Relaxed structures from a DFT study of F on C's site at the C core of the basal 90° Shockley partial in SiC (P63mc)

They can include metastable forms and reference structures, such as a clean host or a free molecule. Learned potentials proposed many of the starting structures, and made any amorphous part.

The defect in the dipole's cell (C447FSi448, charge +1), relaxed in r2SCAN:
896
Lattice="19.5304 -20.1947 -1.4829 17.7455 20.1947 1.5496 0 0 12.3107" pbc="T T T"
Si 5.276 -2.281 -0.051
C 19.106 -17.973 -0.027
Si 20.902 -17.348 -0.024
C 20.988 -15.455 -0.004
C 15.691 -15.424 -0.012
Si 17.465 -14.802 -0.004
Si 22.778 -14.83 0.002
C 17.501 -12.908 0.015
C 22.818 -12.926 0.024
Si 15.737 -12.275 0.014
Si 21.043 -12.289 0.023
Si 26.391 -12.318 0.043
C 10.428 -10.411 0.022
C 15.735 -10.395 0.03
C 21.053 -10.394 0.039
C 26.4 -10.402 0.05
Si 13.963 -9.775 0.029
Si 19.273 -9.761 0.039
Si 24.62 -9.751 0.048
C 8.646 -7.946 0.009
C 13.938 -7.894 0.043
Si 10.417 -7.349 0.032
C 31.811 -5.317 0.028
Si 6.907 -4.899 0.009
Si 28.178 -4.576 0.035
C 6.956 -3.029 -0.01
C 33.735 -2.812 -0.003
C 28.169 -2.602 0.001
Si 31.966 -2.15 -0.021
C 19.25 -7.865 0.056
C 24.615 -7.834 0.063
C 29.972 -7.826 0.05
Si 15.695 -7.256 0.053
Si 21.022 -7.232 0.062
Si 26.399 -7.179 0.064
C 10.403 -5.488 0.05
C 15.638 -5.371 0.073
C 20.967 -5.34 0.082
C 26.383 -5.258 0.079
Si 12.134 -4.807 0.073
Si 17.389 -4.726 0.08
Si 22.737 -4.694 0.091
C 12.06 -2.918 0.11
C 17.267 -2.833 0.1
C 22.619 -2.8 0.12
Si 10.301 -2.377 0.148
Si 15.469 -2.216 0.103
Si 20.791 -2.188 0.111
Si 26.224 -2.076 0.13
C 15.228 -0.332 0.122
C 20.574 -0.304 0.13
Si 18.769 0.323 0.116
Si 13.39 0.279 0.154
Si 24.047 0.369 0.191
C 25.841 -0.22 0.298
C 9.823 -0.547 0.391
C 8.26 -0.579 1.158
C 29.623 -0.195 1.303
Si 4.667 0.297 1.444
Si 31.412 0.386 1.427
Si 18.248 -17.334 1.515
C 23.658 -15.472 1.542
C 18.332 -15.443 1.532
Si 14.834 -14.776 1.53
Si 20.113 -14.815 1.539
C 14.858 -12.893 1.55
Si 7.766 -7.364 1.55
C 7.777 -5.506 1.541
C 4.407 -2.891 1.487
C 30.999 -2.759 1.532
Si 7.871 -2.413 1.49
Si 2.685 -2.222 1.479
Si 34.666 -2.186 1.531
Si 29.208 -2.051 1.501
C 2.882 -0.324 1.452
C 34.88 -0.292 1.494
Si 36.681 0.331 1.511
C 4.92 2.181 1.457
C 31.589 2.275 1.5
Si 6.754 2.774 1.468
Si 33.362 2.882 1.515
Si 28.167 3.021 1.525
C 6.82 4.669 1.494
C 28.18 4.87 1.54
Si 29.95 5.452 1.539
C 8.638 7.213 1.549
C 12.207 9.777 1.547
Si 10.43 10.438 1.541
Si 15.776 10.407 1.55
C 15.798 12.309 1.531
C 21.093 12.276 1.54
Si 17.581 12.929 1.531
Si 22.861 12.871 1.545
Si 12.241 12.975 1.528
C 22.889 14.746 1.529
C 17.641 14.822 1.512
Si 19.428 15.447 1.511
Si 14.097 15.485 1.506
C 19.551 17.346 1.484
Si 17.805 17.993 1.479
C 20.154 -12.916 1.558
C 25.491 -12.949 1.576
Si 13.092 -12.27 1.55
Si 18.385 -12.284 1.557
Si 23.713 -12.297 1.569
C 13.087 -10.402 1.564
C 18.389 -10.395 1.574
C 23.726 -10.393 1.583
Si 11.313 -9.803 1.563
Si 16.614 -9.764 1.573
Si 21.943 -9.757 1.582
Si 27.291 -9.749 1.593
C 11.298 -7.937 1.57
C 16.586 -7.874 1.589
C 21.928 -7.853 1.599
C 27.295 -7.821 1.6
Si 13.053 -7.294 1.584
Si 18.351 -7.243 1.596
Si 23.706 -7.211 1.605
Si 29.079 -7.171 1.588
C 13.013 -5.418 1.606
C 18.292 -5.355 1.615
C 23.664 -5.312 1.624
C 29.092 -5.237 1.576
Si 9.539 -4.918 1.599
Si 14.75 -4.75 1.616
Si 20.052 -4.715 1.624
Si 30.923 -4.66 1.564
Si 25.444 -4.647 1.628
C 14.642 -2.857 1.641
C 19.93 -2.822 1.646
Si 18.121 -2.201 1.64
C 10.505 2.086 1.627
C 15.938 2.202 1.63
C 21.251 2.229 1.638
C 26.432 2.39 1.636
Si 12.307 2.772 1.626
Si 17.703 2.836 1.627
Si 22.989 2.876 1.641
C 12.238 4.671 1.591
C 17.617 4.725 1.603
C 22.923 4.76 1.608
Si 8.629 5.284 1.554
Si 14.024 5.333 1.593
Si 19.382 5.363 1.602
Si 24.665 5.43 1.595
C 13.993 7.239 1.573
C 19.34 7.256 1.581
C 24.644 7.302 1.577
C 29.955 7.322 1.558
Si 12.206 7.864 1.563
Si 17.56 7.878 1.575
Si 22.87 7.892 1.579
Si 28.181 7.923 1.562
C 17.55 9.769 1.556
C 22.856 9.766 1.564
Si 21.086 10.39 1.558
Si 26.398 10.38 1.567
C 9.547 -3.082 1.652
C 25.35 -2.747 1.666
Si 12.86 -2.257 1.658
Si 23.486 -2.158 1.664
C 12.549 -0.376 1.725
C 17.912 -0.316 1.651
C 23.218 -0.28 1.715
Si 16.096 0.309 1.654
Si 21.419 0.337 1.673
Si 10.679 0.19 1.838
Si 26.624 0.544 1.881
Si 7.462 0.211 2.793
Si 28.833 0.548 2.806
C 5.595 -0.365 2.913
C 6.993 -2.991 3.021
Si 5.314 -2.262 3.005
C 32.239 -0.263 2.981
Si 2.045 0.321 2.994
Si 34.037 0.349 3.029
C 7.679 2.104 2.976
C 2.236 2.211 3.001
C 29.01 2.395 3.042
Si 4.044 2.832 3.003
Si 30.769 2.944 3.046
Si 5.929 5.334 3.039
C 14.973 14.84 3.049
Si 16.774 15.463 3.048
C 16.893 17.362 3.025
C 19.106 -17.971 3.056
Si 20.902 -17.347 3.062
C 20.988 -15.454 3.078
C 15.691 -15.424 3.066
Si 17.464 -14.802 3.073
Si 22.779 -14.829 3.086
C 17.501 -12.908 3.092
C 22.818 -12.925 3.105
Si 15.738 -12.276 3.092
Si 21.043 -12.288 3.102
Si 26.391 -12.317 3.124
C 10.43 -10.414 3.1
C 15.736 -10.395 3.108
C 21.053 -10.393 3.117
C 26.399 -10.401 3.129
Si 13.963 -9.778 3.107
Si 19.273 -9.761 3.117
Si 24.619 -9.75 3.127
C 8.648 -7.955 3.09
C 13.939 -7.898 3.121
C 19.249 -7.864 3.133
C 24.615 -7.834 3.14
C 29.972 -7.825 3.128
Si 10.42 -7.358 3.113
Si 15.696 -7.258 3.13
Si 21.022 -7.232 3.14
Si 26.398 -7.179 3.142
C 10.41 -5.507 3.132
C 31.811 -5.317 3.106
Si 6.924 -4.866 3.063
Si 28.178 -4.576 3.113
C 33.736 -2.811 3.077
C 28.169 -2.602 3.079
Si 31.966 -2.15 3.058
C 34.209 2.239 3.053
Si 9.549 2.695 3.126
C 9.53 4.625 3.108
C 14.938 4.71 3.137
C 20.278 4.736 3.146
C 25.547 4.832 3.135
C 30.814 4.818 3.073
Si 11.325 5.299 3.122
Si 16.714 5.353 3.137
Si 22.033 5.38 3.142
Si 27.302 5.466 3.09
C 11.312 7.22 3.104
C 16.673 7.251 3.117
C 21.997 7.267 3.121
C 27.296 7.328 3.099
Si 9.533 7.866 3.089
Si 14.887 7.873 3.109
Si 20.221 7.88 3.118
Si 25.521 7.911 3.112
C 9.537 9.787 3.08
C 14.883 9.772 3.091
C 20.206 9.764 3.1
C 25.512 9.774 3.107
Si 13.105 10.417 3.084
Si 18.436 10.4 3.093
Si 23.737 10.38 3.102
C 13.125 12.328 3.069
C 18.453 12.296 3.074
C 23.737 12.254 3.087
Si 14.918 12.944 3.067
Si 20.227 12.91 3.076
C 20.277 14.8 3.058
Si 22.051 15.405 3.064
C 15.642 -5.374 3.15
C 20.966 -5.34 3.159
C 26.383 -5.258 3.156
Si 12.139 -4.819 3.151
Si 17.391 -4.728 3.158
Si 22.736 -4.694 3.168
C 12.081 -2.933 3.189
C 17.274 -2.835 3.178
C 22.618 -2.801 3.197
Si 10.321 -2.406 3.218
Si 15.481 -2.218 3.181
Si 20.791 -2.188 3.188
Si 26.224 -2.076 3.208
C 15.249 -0.333 3.202
C 20.574 -0.305 3.205
Si 13.424 0.279 3.236
Si 18.769 0.322 3.189
C 13.248 2.171 3.171
C 18.607 2.214 3.169
C 23.868 2.26 3.186
Si 15.024 2.819 3.164
Si 20.359 2.85 3.171
Si 25.571 2.97 3.173
Si 24.047 0.369 3.269
C 25.841 -0.22 3.376
C 9.893 -0.572 3.489
C 8.317 -0.566 4.169
C 29.622 -0.195 4.381
C 4.428 -2.881 4.55
Si 7.891 -2.395 4.529
Si 2.704 -2.217 4.549
C 2.928 -0.321 4.514
Si 4.749 0.293 4.482
Si 31.412 0.386 4.505
C 4.94 2.182 4.526
Si 6.777 2.777 4.526
C 17.993 19.889 4.541
Si 18.245 -17.332 4.594
C 23.666 -15.48 4.622
C 18.33 -15.442 4.611
Si 14.834 -14.776 4.608
Si 20.112 -14.813 4.618
C 14.858 -12.893 4.628
C 20.153 -12.915 4.636
Si 13.093 -12.271 4.628
Si 18.384 -12.283 4.635
Si 23.716 -12.299 4.649
C 13.089 -10.403 4.643
Si 11.314 -9.807 4.642
Si 7.765 -7.357 4.622
C 7.778 -5.498 4.608
Si 30.923 -4.66 4.642
C 30.998 -2.759 4.61
Si 34.666 -2.186 4.612
Si 29.207 -2.051 4.578
C 34.88 -0.292 4.577
Si 36.681 0.333 4.598
C 31.588 2.275 4.577
Si 33.362 2.882 4.593
Si 28.167 3.021 4.602
C 6.824 4.677 4.573
C 28.18 4.87 4.618
Si 8.632 5.292 4.631
Si 29.95 5.451 4.617
C 8.639 7.219 4.627
C 29.956 7.322 4.636
Si 12.208 7.867 4.64
Si 28.182 7.921 4.639
C 12.208 9.779 4.625
C 17.55 9.77 4.635
C 22.856 9.764 4.643
Si 10.43 10.439 4.618
Si 15.776 10.407 4.627
Si 21.087 10.391 4.636
Si 26.398 10.376 4.646
C 15.797 12.309 4.609
C 21.096 12.279 4.618
Si 17.58 12.929 4.609
Si 22.866 12.877 4.622
Si 12.241 12.975 4.605
C 17.638 14.822 4.592
C 22.901 14.755 4.604
Si 19.424 15.446 4.593
Si 14.097 15.485 4.585
C 19.541 17.344 4.57
Si 17.798 17.993 4.564
C 25.494 -12.955 4.658
C 18.389 -10.394 4.652
C 23.727 -10.394 4.662
Si 16.614 -9.764 4.651
Si 21.943 -9.757 4.66
Si 27.292 -9.748 4.671
C 11.301 -7.943 4.651
C 16.586 -7.874 4.668
C 21.928 -7.853 4.676
C 27.295 -7.821 4.678
Si 13.055 -7.299 4.663
Si 18.351 -7.243 4.675
Si 23.706 -7.211 4.682
Si 29.079 -7.171 4.666
C 13.019 -5.425 4.684
C 18.293 -5.356 4.694
C 23.664 -5.312 4.701
C 29.091 -5.236 4.654
Si 9.542 -4.921 4.672
Si 14.754 -4.753 4.694
Si 20.053 -4.715 4.702
Si 25.444 -4.646 4.706
C 9.557 -3.09 4.724
C 14.655 -2.86 4.719
C 19.932 -2.822 4.724
C 25.35 -2.747 4.743
Si 12.877 -2.261 4.733
Si 18.126 -2.202 4.719
Si 23.485 -2.158 4.742
C 17.922 -0.317 4.729
Si 16.115 0.31 4.731
C 10.521 2.085 4.697
C 15.944 2.202 4.706
C 21.25 2.228 4.716
C 26.431 2.39 4.714
Si 12.315 2.775 4.699
Si 17.707 2.837 4.703
Si 22.988 2.875 4.718
C 12.243 4.675 4.667
C 17.618 4.726 4.68
C 22.923 4.76 4.685
Si 14.028 5.335 4.67
Si 19.383 5.364 4.68
Si 24.665 5.43 4.672
C 13.995 7.241 4.65
C 19.341 7.257 4.659
C 24.644 7.301 4.655
Si 17.561 7.879 4.653
Si 22.87 7.891 4.657
C 12.59 -0.376 4.802
C 23.217 -0.28 4.793
Si 21.417 0.337 4.751
Si 10.728 0.184 4.915
Si 26.623 0.544 4.958
Si 7.499 0.217 5.787
Si 28.832 0.548 5.884
C 5.641 -0.364 5.975
C 7.701 2.104 6.039
C 19.108 -17.971 6.13
Si 20.905 -17.347 6.134
C 15.69 -15.424 6.144
Si 6.93 -4.858 6.129
C 7.006 -2.982 6.079
Si 5.331 -2.255 6.068
Si 31.965 -2.149 6.136
C 32.237 -0.263 6.059
Si 2.09 0.318 6.069
Si 34.034 0.35 6.108
C 2.252 2.208 6.08
C 34.207 2.24 6.132
C 29.009 2.395 6.12
Si 4.067 2.818 6.079
Si 30.768 2.944 6.124
Si 5.938 5.322 6.121
C 13.126 12.329 6.147
Si 14.918 12.944 6.145
C 14.973 14.841 6.128
C 20.284 14.804 6.134
Si 22.061 15.415 6.134
Si 16.774 15.464 6.128
C 16.892 17.362 6.107
C 20.988 -15.454 6.153
Si 17.463 -14.801 6.151
Si 22.78 -14.832 6.161
C 17.5 -12.908 6.17
C 22.818 -12.927 6.182
Si 15.737 -12.275 6.17
Si 21.043 -12.289 6.179
Si 26.393 -12.317 6.201
C 10.429 -10.413 6.179
C 15.736 -10.395 6.186
C 21.053 -10.394 6.195
C 26.4 -10.4 6.207
Si 13.963 -9.777 6.186
Si 19.273 -9.761 6.194
Si 24.62 -9.75 6.204
C 8.648 -7.95 6.165
C 13.939 -7.897 6.203
C 19.249 -7.864 6.211
C 24.615 -7.834 6.218
C 29.972 -7.825 6.206
Si 10.421 -7.358 6.19
Si 15.696 -7.258 6.21
Si 21.022 -7.232 6.218
Si 26.398 -7.179 6.22
C 10.413 -5.507 6.209
C 15.642 -5.374 6.231
C 20.966 -5.341 6.238
C 26.382 -5.258 6.234
C 31.811 -5.317 6.184
Si 12.145 -4.822 6.226
Si 17.392 -4.728 6.237
Si 22.736 -4.694 6.246
Si 28.178 -4.576 6.191
C 33.734 -2.812 6.155
C 28.168 -2.602 6.156
C 13.262 2.176 6.245
C 18.606 2.214 6.248
Si 9.567 2.704 6.19
Si 15.033 2.824 6.239
Si 20.359 2.85 6.25
C 9.537 4.632 6.181
C 14.944 4.714 6.214
C 20.278 4.736 6.224
C 25.547 4.832 6.212
C 30.814 4.818 6.151
Si 11.331 5.305 6.197
Si 16.717 5.356 6.214
Si 22.033 5.38 6.22
Si 27.302 5.466 6.168
C 11.315 7.224 6.181
C 16.675 7.253 6.194
C 21.997 7.266 6.199
C 27.297 7.328 6.177
Si 9.535 7.869 6.166
Si 14.889 7.876 6.186
Si 20.221 7.881 6.196
Si 25.521 7.91 6.191
C 9.538 9.789 6.158
C 14.883 9.774 6.169
C 20.207 9.765 6.178
C 25.511 9.772 6.186
Si 13.106 10.419 6.161
Si 18.437 10.401 6.171
Si 23.737 10.381 6.179
C 18.455 12.297 6.152
C 23.738 12.256 6.164
Si 20.23 12.913 6.152
C 12.097 -2.94 6.261
C 17.278 -2.836 6.258
C 22.619 -2.801 6.276
Si 10.345 -2.414 6.274
Si 15.486 -2.219 6.261
Si 20.791 -2.188 6.267
Si 26.224 -2.076 6.286
C 15.273 -0.333 6.277
C 20.574 -0.305 6.285
Si 13.465 0.285 6.302
Si 18.77 0.322 6.27
Si 24.046 0.368 6.346
C 23.867 2.26 6.264
Si 25.571 2.97 6.251
C 9.952 -0.581 6.529
C 25.84 -0.22 6.454
C 8.415 -0.565 7.123
C 29.621 -0.195 7.459
C 4.449 -2.878 7.626
Si 7.906 -2.381 7.571
Si 2.722 -2.216 7.627
C 2.975 -0.323 7.599
Si 4.838 0.279 7.576
Si 31.41 0.387 7.583
C 4.97 2.17 7.61
Si 6.811 2.736 7.605
C 19.557 17.348 7.646
Si 17.811 17.994 7.641
C 18.018 19.89 7.618
Si 18.246 -17.333 7.669
C 23.666 -15.482 7.694
C 18.331 -15.442 7.687
Si 14.834 -14.776 7.686
Si 20.112 -14.813 7.693
C 25.495 -12.958 7.732
C 14.857 -12.892 7.705
C 20.153 -12.915 7.713
Si 13.092 -12.27 7.706
Si 18.384 -12.283 7.713
Si 23.716 -12.301 7.725
C 13.087 -10.402 7.722
C 18.389 -10.395 7.729
C 23.728 -10.395 7.739
Si 11.313 -9.803 7.721
Si 16.614 -9.764 7.729
Si 21.944 -9.758 7.738
Si 27.292 -9.748 7.748
C 11.299 -7.938 7.732
C 16.587 -7.874 7.746
Si 7.765 -7.353 7.697
Si 13.053 -7.293 7.744
Si 29.079 -7.171 7.744
C 7.779 -5.49 7.681
C 29.091 -5.236 7.732
Si 9.543 -4.913 7.743
Si 30.922 -4.66 7.72
C 30.998 -2.759 7.687
Si 34.668 -2.185 7.687
Si 29.207 -2.051 7.656
C 34.883 -0.292 7.651
Si 36.686 0.333 7.668
C 31.587 2.276 7.655
Si 33.36 2.883 7.671
Si 28.167 3.021 7.68
C 6.841 4.652 7.659
C 12.252 4.686 7.743
C 28.18 4.87 7.696
Si 8.64 5.292 7.706
Si 14.034 5.34 7.746
Si 29.95 5.452 7.695
C 8.641 7.219 7.704
C 13.998 7.245 7.728
C 19.341 7.257 7.737
C 24.644 7.301 7.733
C 29.955 7.322 7.714
Si 12.211 7.871 7.717
Si 17.561 7.88 7.731
Si 22.87 7.892 7.735
Si 28.181 7.922 7.718
C 12.208 9.781 7.702
C 17.551 9.771 7.713
C 22.856 9.765 7.721
Si 10.431 10.44 7.696
Si 15.777 10.408 7.705
Si 21.088 10.393 7.714
Si 26.398 10.379 7.723
C 15.799 12.31 7.687
C 21.098 12.281 7.695
Si 17.582 12.93 7.687
Si 22.868 12.882 7.696
Si 12.241 12.975 7.684
C 17.643 14.823 7.669
C 22.906 14.761 7.677
Si 19.431 15.449 7.669
Si 14.096 15.485 7.663
C 21.928 -7.854 7.754
C 27.296 -7.821 7.755
Si 18.352 -7.243 7.753
Si 23.707 -7.211 7.76
C 13.014 -5.416 7.768
C 18.293 -5.355 7.773
C 23.664 -5.312 7.779
Si 14.753 -4.751 7.773
Si 20.053 -4.715 7.781
Si 25.444 -4.646 7.784
C 9.556 -3.085 7.78
C 14.652 -2.859 7.8
C 19.932 -2.822 7.803
C 25.35 -2.747 7.821
Si 12.875 -2.258 7.808
Si 18.125 -2.202 7.8
Si 23.485 -2.158 7.82
C 17.919 -0.317 7.812
Si 16.11 0.311 7.817
Si 21.418 0.337 7.83
C 10.548 2.107 7.758
C 15.941 2.203 7.788
C 21.25 2.228 7.794
C 26.431 2.39 7.792
Si 12.332 2.79 7.769
Si 17.705 2.838 7.784
Si 22.988 2.875 7.796
C 17.618 4.726 7.759
C 22.923 4.76 7.763
Si 19.383 5.364 7.758
Si 24.665 5.43 7.75
C 12.636 -0.371 7.854
C 23.217 -0.28 7.871
Si 10.825 0.211 7.927
Si 26.623 0.544 8.036
Si 8.008 0.196 8.809
Si 28.832 0.548 8.962
C 5.742 -0.385 9.089
C 32.238 -0.263 9.135
Si 2.084 0.317 9.128
C 7.792 2.069 9.14
C 2.251 2.208 9.149
Si 4.067 2.817 9.143
C 19.108 -17.972 9.205
Si 20.904 -17.348 9.206
C 20.988 -15.455 9.229
C 15.691 -15.424 9.221
Si 17.464 -14.802 9.229
Si 22.779 -14.832 9.233
C 17.5 -12.908 9.248
Si 15.737 -12.275 9.248
C 8.646 -7.943 9.243
Si 6.936 -4.861 9.201
C 7.036 -2.95 9.168
C 33.735 -2.812 9.231
C 28.168 -2.602 9.234
Si 5.341 -2.243 9.153
Si 31.966 -2.15 9.213
Si 34.036 0.349 9.182
C 34.207 2.239 9.208
C 29.009 2.395 9.198
Si 30.768 2.944 9.202
C 30.813 4.818 9.229
Si 5.94 5.318 9.191
Si 27.302 5.467 9.246
Si 9.536 7.866 9.244
C 9.538 9.787 9.236
C 14.883 9.774 9.247
Si 13.106 10.418 9.24
Si 18.438 10.402 9.249
C 13.126 12.329 9.225
C 18.457 12.299 9.229
C 23.739 12.26 9.24
Si 14.918 12.944 9.223
Si 20.233 12.915 9.229
C 14.974 14.841 9.205
C 20.29 14.806 9.211
Si 22.068 15.42 9.207
Si 16.775 15.464 9.203
C 16.895 17.362 9.181
C 22.818 -12.928 9.257
Si 21.043 -12.289 9.256
Si 26.393 -12.319 9.276
C 10.428 -10.411 9.256
C 15.736 -10.395 9.264
C 21.054 -10.394 9.273
C 26.401 -10.402 9.283
Si 13.963 -9.776 9.264
Si 19.273 -9.761 9.272
Si 24.62 -9.751 9.281
C 13.939 -7.895 9.28
C 19.25 -7.865 9.289
C 24.616 -7.834 9.296
C 29.972 -7.826 9.283
Si 10.418 -7.349 9.269
Si 15.696 -7.257 9.288
Si 21.022 -7.233 9.296
Si 26.399 -7.179 9.298
C 10.403 -5.491 9.289
C 15.641 -5.372 9.309
C 20.967 -5.341 9.316
C 26.382 -5.258 9.312
C 31.811 -5.317 9.262
Si 12.127 -4.796 9.301
Si 17.391 -4.727 9.315
Si 22.737 -4.694 9.324
Si 28.178 -4.576 9.269
C 12.041 -2.9 9.334
C 17.272 -2.834 9.337
Si 10.27 -2.323 9.316
Si 15.478 -2.217 9.342
Si 20.791 -2.188 9.345
C 13.248 2.176 9.33
C 18.606 2.215 9.327
C 23.868 2.259 9.342
Si 9.606 2.735 9.268
Si 15.026 2.821 9.322
Si 20.359 2.85 9.328
Si 25.571 2.97 9.328
C 9.552 4.646 9.257
C 14.94 4.713 9.293
C 20.278 4.737 9.302
C 25.547 4.833 9.29
Si 11.34 5.313 9.274
Si 16.715 5.354 9.293
Si 22.033 5.38 9.298
C 11.319 7.228 9.258
C 16.674 7.252 9.272
C 21.997 7.267 9.277
C 27.296 7.329 9.255
Si 14.889 7.876 9.265
Si 20.221 7.882 9.273
Si 25.521 7.912 9.268
C 20.208 9.767 9.256
C 25.511 9.776 9.263
Si 23.737 10.384 9.257
C 22.619 -2.801 9.354
Si 26.224 -2.076 9.363
C 9.864 -0.447 9.418
C 15.252 -0.331 9.367
C 20.574 -0.304 9.364
Si 13.429 0.284 9.395
Si 18.769 0.323 9.351
Si 24.046 0.369 9.424
C 25.841 -0.22 9.532
C 29.622 -0.195 10.536
Si 4.776 0.28 10.608
Si 18.247 -17.334 10.746
C 4.438 -2.882 10.702
Si 2.708 -2.219 10.697
Si 29.207 -2.051 10.734
C 2.941 -0.326 10.658
C 34.882 -0.292 10.726
Si 36.684 0.332 10.74
Si 31.412 0.386 10.66
C 4.955 2.166 10.673
C 31.588 2.275 10.733
Si 6.795 2.73 10.662
Si 33.361 2.882 10.748
C 6.837 4.644 10.723
C 17.643 14.823 10.745
Si 19.432 15.448 10.743
Si 14.097 15.485 10.74
C 19.557 17.345 10.716
Si 17.811 17.994 10.713
C 18.015 19.889 10.686
C 23.663 -15.48 10.768
C 18.331 -15.443 10.764
Si 14.834 -14.776 10.763
Si 20.112 -14.814 10.77
C 25.493 -12.957 10.806
C 14.857 -12.892 10.783
C 20.153 -12.916 10.791
Si 13.092 -12.27 10.783
Si 18.384 -12.284 10.79
Si 23.715 -12.3 10.8
C 13.087 -10.401 10.798
C 18.389 -10.395 10.807
C 23.727 -10.395 10.816
Si 11.313 -9.802 10.797
Si 16.614 -9.764 10.806
Si 21.943 -9.757 10.815
Si 27.292 -9.749 10.825
C 11.298 -7.936 10.806
C 16.587 -7.874 10.824
C 21.928 -7.854 10.832
C 27.296 -7.821 10.833
Si 7.767 -7.348 10.777
Si 13.051 -7.289 10.818
Si 18.352 -7.243 10.83
Si 23.707 -7.212 10.838
Si 29.079 -7.171 10.821
C 7.777 -5.473 10.77
C 13.008 -5.409 10.838
C 29.091 -5.237 10.809
Si 9.548 -4.895 10.824
Si 14.746 -4.746 10.849
Si 30.923 -4.66 10.797
C 30.998 -2.759 10.765
Si 7.809 -2.61 10.775
Si 34.668 -2.186 10.763
Si 28.167 3.021 10.758
C 12.243 4.676 10.824
C 17.617 4.726 10.837
C 22.923 4.761 10.841
C 28.18 4.87 10.774
Si 8.637 5.283 10.783
Si 14.028 5.335 10.827
Si 19.382 5.364 10.836
Si 24.665 5.431 10.828
Si 29.949 5.452 10.772
C 8.64 7.213 10.782
C 13.995 7.241 10.806
C 19.341 7.257 10.814
C 24.644 7.302 10.811
C 29.955 7.323 10.792
Si 12.208 7.868 10.798
Si 17.56 7.879 10.809
Si 22.87 7.893 10.813
Si 28.181 7.923 10.795
C 12.208 9.779 10.782
C 17.551 9.77 10.79
C 22.857 9.767 10.798
Si 10.43 10.439 10.774
Si 15.777 10.408 10.783
Si 21.089 10.395 10.791
Si 26.397 10.382 10.801
C 15.799 12.31 10.765
C 21.1 12.284 10.773
Si 17.582 12.93 10.764
Si 22.871 12.884 10.774
Si 12.241 12.975 10.761
C 22.912 14.769 10.756
C 18.292 -5.355 10.85
C 23.664 -5.313 10.857
Si 20.052 -4.715 10.858
Si 25.444 -4.647 10.862
C 9.538 -3.015 10.871
C 14.631 -2.853 10.873
C 19.93 -2.821 10.88
C 25.35 -2.747 10.899
Si 12.842 -2.251 10.882
Si 18.123 -2.201 10.877
Si 23.486 -2.158 10.897
F 7.754 -0.79 10.917
C 12.512 -0.373 10.942
C 17.915 -0.316 10.89
C 23.218 -0.28 10.949
Si 16.103 0.311 10.896
Si 21.418 0.337 10.907
C 10.511 2.107 10.854
C 15.939 2.203 10.866
C 21.25 2.229 10.872
C 26.431 2.39 10.869
Si 12.313 2.776 10.86
Si 17.704 2.837 10.862
Si 22.989 2.876 10.874
Si 10.614 0.208 10.991
Si 26.624 0.544 11.114
Si 28.833 0.548 12.039
C 5.49 -0.372 12.213
C 32.239 -0.263 12.212
Si 2.067 0.316 12.205
C 7.657 2.054 12.211
C 2.246 2.206 12.224
Si 4.057 2.82 12.22
Si 7.22 0.232 12.287
Si 34.036 0.349 12.259
C 34.208 2.239 12.285
C 29.01 2.395 12.275
Si 30.768 2.944 12.279
C 9.522 4.611 12.341
C 30.814 4.818 12.306
Si 5.935 5.321 12.262
Si 27.302 5.467 12.323
C 11.311 7.216 12.336
C 16.673 7.251 12.35
C 27.296 7.329 12.332
Si 9.533 7.864 12.322
Si 14.887 7.874 12.343
Si 25.521 7.912 12.346
C 9.537 9.786 12.313
C 14.883 9.772 12.324
C 20.207 9.765 12.332
C 25.511 9.776 12.34
Si 13.106 10.418 12.318
Si 18.437 10.401 12.326
Si 23.738 10.385 12.334
C 13.126 12.329 12.303
C 18.456 12.298 12.306
C 23.74 12.263 12.319
Si 14.918 12.944 12.3
Si 20.23 12.913 12.308
C 14.974 14.84 12.282
C 20.286 14.804 12.288
Si 22.063 15.413 12.288
Si 16.775 15.464 12.28
C 16.895 17.361 12.255
C 13.242 2.171 12.408
C 18.607 2.215 12.404
C 23.868 2.26 12.419
Si 9.551 2.679 12.362
Si 15.021 2.818 12.399
Si 20.359 2.85 12.405
Si 25.571 2.97 12.406
C 14.937 4.709 12.371
C 20.278 4.737 12.379
C 25.547 4.833 12.368
Si 11.323 5.294 12.354
Si 16.713 5.353 12.371
Si 22.033 5.38 12.376
C 21.997 7.267 12.354
Si 20.22 7.881 12.35
C 18.006 19.888 13.762
